Computed values

Formula; Symmetry; System; Method; Remark; Result
heavily doped GaAs (F-43m) with 3.7% substitution of Ga by Sn ([Sn] = 8.1×10²⁰ cm⁻³); -; non-SOC calculation, ordered array of neutral impurities, host at its undoped r2SCAN lattice constants; LAK on r²SCAN geometries; not checked against measurements; "doping-induced valence band edge shift (aligned at the host cores) -0.043 eV; spectral weight retained by the valence band edge 100 %; Sn character of the VBM 1.1 %; conduction-band shift ΔE_c relative to the undoped crystal, aligned at the host cores -0.101 eV; Bloch character retained by the conduction band edge 88 %; Sn contribution to the conduction band minimum 7.5 %"
homogeneous gas reaction in which RhCl(PF3)2 oxidatively adds H2 to afford RhH2Cl(PF3)2; -; -; PBE0-D3(BJ)//ωB97X-D3(BJ); the same calculation in ωB97M-V missed its lab check on transition metals' reaction enthalpies; 298 K reaction enthalpy -38.5 kJ/mol
thermal ALD Ir on Ir(111) (metal precursor Ir(MeCp)(COD), reactant gas (CH3)3CNH2); -; doses: 10 Pa for 2 s then 100 Pa for 10 s, with 5 s purges, cod: 1,5-cyclooctadiene; a mean-field microkinetic model on RPBE//rev-vdW-DF2 (worse than guessing on published processes); "this model missed its lab check; the model has no sink for the precursor's carbon, so any that stays limits growth; no growth of Ir; that may be false, as this functional puts deposition too far uphill"; "net Ir deposition per ALD cycle at 100 °C 0.00 atoms/nm²; net Ir deposition per ALD cycle at 200 °C 0.00 atoms/nm²"
amorphous SiCN:H dielectric whose H atomic fraction is 39% (represented by Si36N22C28H54); -; reaction Si-N + HCl → Si-Cl + H-N of one molecule with one Si-N bond, for one typical Si–N bond of length 1.77 Å, Si bound to 3 N and 1 C, departing N bound to 3 Si, Si–N–Si angles of 118° and 122° to this bond; r²SCAN+rVV10; "the glass is a bond-switching model; the molecule is no longer intact at the start"; zero-point energy correction to the pre-reaction complex energy (relative to the free gas and the empty glass) 0.14 eV
dissociation of adsorbed BH2N(CH3)2 into adsorbed BHN(CH3)2 and H on Mo(321); -; -; harmonic transition-state theory on optB88-vdW//rev-vdW-DF2; the same calculation in rev-vdW-DF2 missed its lab check on barriers; "log10 of the forward rate constant in s⁻¹ at 200 °C 11.1; log10 of the forward rate constant in s⁻¹ at 300 °C 11.5; log10 of the forward rate constant in s⁻¹ at 400 °C 11.8; log10 of the backward rate constant in site⁻¹ s⁻¹ at 300 °C and unit coverages 7.0; log10 of the reaction probability per incident gas molecule at 300 °C 0.0"
amorphous In-Ga-Zn-O (In:Ga:Zn = 2:1:1); -; In atom (bonded to 6 O at 2.08 to 2.36 Å), no defects, quench #1; r2SCAN; "such values missed their lab check, which had only other elements; a learned potential made the glass"; "C_Q (e²qQ/h) of ¹¹⁵In 269 MHz; asymmetry η_Q of the quadrupole coupling tensor 0.37"
aqueous cleavage of the Sn-O bond of Sn(OH)3-OZn(OH)(H2O)2 (a cluster model of an oxide of In, Ga, Zn or Sn, such as IGZO or ITO) by HCl; -; extra explicit H2O: 3, etchant: 1 mol/L, preassociated, pathway: metal binds incoming ligand first; LC-ωPBE-D3(BJ)/SMD//B3LYP-D4; "this method missed its lab check; the metal has fewer neighbors than in many solids, so may react far more easily than its film; the metal may hold too few waters; ωB97M-V's barriers on metals are below measured ones; forms with a further bridge, which can be much lower, were left out"; "overall free-energy barrier ΔG‡ (25 °C, largest climb from the reactants or any earlier minimum) 64.2 kJ/mol; log10 of the pseudo-first-order Eyring rate constant per bond in s⁻¹ at 25 °C and 1 mol/L preassociated etchant 1.5"
orthorhombic NiSi (nickel silicide); Pnma, #62; substitutional Pt impurity at the Ni site; RPBE; not checked against measurements; "E_f − E_f,min for Pt sites, Ni-rich limit bounded by zero native defect formation energy 0.00 eV; E_f − E_f,min for Pt sites, Si-rich limit bounded by zero native defect formation energy 0.00 eV; formation energy relative to the most stable Pt site, at the midpoint of the chemical potential range 0.00 eV"
gaseous TaFCl3; -; name: trichlorofluorotantalum; ωB97X-D3(BJ); -; "zero-point vibrational energy (ZPVE) 0.155 eV; lowest harmonic wavenumber ν̃_min 75 cm^-1; max. harmonic vib. freq. 679 cm^-1"
CO⁺ formation by elimination of neutral Ir(CO)2 from gas-phase Ir(CO)3⁺; -; -; ωB97M-V//ωB97X-D3(BJ); not checked against measurements; ΔE of dissociation at 0 K 7.88 eV
aqueous Ga-O scission with F⁻ as the etching species (Ga(OH)2(H2O)-OGa(OH)2(H2O) cluster for Ga2O3); -; microsolvated by 3 extra waters, 1 mol/L etchant, metal binds the entering ligand first; B3LYP-D4/C-PCM; "this method missed its lab check; the metal has fewer neighbors than in many solids, so may react far more easily than its film; the metal may hold too few waters; ωB97M-V's barriers on metals are below measured ones; forms with a further bridge, which can be much lower, were left out"; G(top) − G(bottom) at 25 °C for the two points that set the ωB97M-V barrier 22.8 kJ/mol
gas-phase dissociative electron attachment e⁻ + Al(hfac) → Al⁻ + hfac; -; hfac: hexafluoroacetylacetonato; ωB97M-V//ωB97X-D3(BJ); not checked against measurements; thermochemical onset at 0 K 5.02 eV
bare W(110) surface; -; "reaction SiMe2(C2H4CF3)(NMe2) → C7H15F3NSi* + H* (by C-H scission; SiMe2(C2H4CF3)(NMe2) = (dimethylamino)dimethyl(3,3,3-trifluoropropyl)silane), 1.13 nm² supercell"; r²SCAN+rVV10; -; "atoms-in-molecules (AIM) charge of the reacting W atom at the transition state 0.22 e; atoms-in-molecules (AIM) charge of the reacting C atom at the transition state -1.01 e; atoms-in-molecules (AIM) charge of the reacting H atom at the transition state -0.10 e"
the gas-phase reaction SbCl2(OMe) → SbCl2 + OMe; -; -; r²SCAN-D4//PBE0-D3(BJ); not checked against measurements; ΔH_diss(298 K) of the bond 285.6 kJ/mol
wurtzite GaN; P63mc; F on N's site next to a vacancy of Ga, charge +1, spin 1, about Cs symmetry, nucleus: Ga with 4 N at 1.88 to 1.99 Å, 3.29 Å from the atom with the most spin, mean of 2 alike; HSE06; the ground state is unsure; "⁶⁹Ga quadrupole coupling constant -22.8 MHz; asymmetry of the EFG tensor 0.16; spin density integrated over the atom's Voronoi cell -0.002 electrons; s-orbital spin population in the atom's PAW sphere -0.001 electrons; p-orbital spin population in the atom's PAW sphere -0.001 electrons; d-orbital spin population in the atom's PAW sphere 0.001 electrons"
cubic CoAl intermetallic; Pm-3m, #221; slip on (110) with slip vector [001]; LDA on r²SCAN geometries; not checked against measurements; γ_usf with in-plane atomic positions held fixed and relaxation along the plane normal 2041 mJ/m²